TaF$_{5}$* → TaF$_{4}$* + F* on H-precovered, Si-terminated TaSi$_{2}$(10$\bar{1}$2) (13.8 H/nm²), 1.53 nm² cell; rev-vdW-DF2 (remark: the layer rearranges into a higher form than its reference, and a lower one may exist); Ta-F bond length in the transition state (breaking bond) 2.96 Å; ν$_{imag}$ of the transition state (magnitude, slab frozen) 28 cm⁻¹; total net Bader charge of the adsorbed species in the TS geometry -0.80 e; zero-point energy correction to the forward activation energy -0.01 eV